Computed values

crystal, symmetry, method, total magnetic moment per atom [μ_B/atom]
orthorhombic Zr2BeB3, #25, r²SCAN, 0.0
rhombohedral Cs3AsO4, #160, r²SCAN, 0.0